First-principles data

formula & symmetry & case & theory & remark & result & experimental value \\
\hline
Ti$_{3}$Nb$_{2}$N$_{5}$ & C2/m & S$_{N}$ defect (site 3 of 3), site fraction 1/15 & SevenNet-l3i5 (machine-learned potential) & - & substitution energy E$_{sub}$ 1.38 eV & - \\
C15 Laves phase TaV$_{2}$ & - & Va$_{V}^{0}$ defect, 24-atom host supercell & LAK & doubtful: the average over energy may be far from the value at the Fermi level itself, and can even change the other way & D(E) averaged from about 0.4 eV below to about 0.4 eV above E$_{F}$ 0.962 states/eV per atom & - \\
TiGeSi(010) surface & C2/c & 12.5 Å slab & DFT (PBEsol) & - & D(E) averaged from about 0.2 eV below to about 0.2 eV above E$_{F}$ 0.507 states/eV per atom & - \\
HfNbCN(11$\bar{2}$0) surface & R3m & 9.5 Å slab & DFT (PBE) & - & work function Φ 3.39 eV & - \\
MnCoPtNi(110) surface & Pmm2 & 4.3 Å slab & DFT (PBEsol) & - & surface energy 2.05 J/m² & - \\
Ca$_{2}$Pd$_{3}$Ge & R$\bar{3}$m & Ca$_{Ge}^{0}$ defect, 24-atom cell, μ$_{i}$ = μ$_{i}$(pure element) & DFT (r2SCAN) & - & energy of formation 2.58 eV & - \\
ScGeBiTe$_{4}$ & R3m & - & rev-vdW-DF2 & without LO-TO splitting & highest optical phonon frequency at Γ 218 1/cm & - \\
Li$_{2}$F & P$\bar{3}$m1 & - & SCAN & - & D(E) averaged from about 0.4 eV below to about 0.4 eV above E$_{F}$ 0.120 states/eV per atom & - \\
bct tin & I4/mmm & As$_{Sn}$ defect, site fraction 1/32 & DFT (PBE) & doubtful: it includes the strain energy of another functional's geometry & substitution energy E$_{sub}$ -0.12 eV & - \\
TiNbGe$_{2}$ & Cmmm & - & PET-OMAD-S (machine-learned potential) & - & bulk elastic modulus 136 GPa & - \\
CoAg & R$\bar{3}$m & - & DFT (PBEsol) & - & a 2.669 Å; lattice constant c 13.31 Å; ρ$_{calc}$ 10.12 g/cm^3; average nearest-neighbor distance 2.669 Å; mean bond length at the Ag site for 12-fold coordination 2.685 Å & - \\
seifertite (silica) & - & - & DFT (r2SCAN) & - & average electron effective mass 0.41 m_e & SiO2 (amorphous): electron mass = 0.5 m_e (film, tunnelling effective mass, thermally grown thin oxide, Fowler-Nordheim tunnelling) \\